Calculated properties

Task: estimate the r2SCAN+rVV10 result for a substitutional Bi impurity at the Se site in triclinic Ge4SeS3 (#2) (alloy with an ordered atomic arrangement).
Answer: QTAIM charge of the Bi atom with the defect in the 0 charge state 0.03 e and QTAIM charge of the Bi atom with the defect in the -1 charge state -0.10 e

Task: estimate the r²SCAN result for a substitutional Bi impurity at the Mg site in orthorhombic ZnMgO2 (#26) (alloy with an ordered atomic arrangement) (remark: this charge state isn't settled).
Answer: QTAIM charge of the Bi atom with the defect in the +2 charge state 2.04 e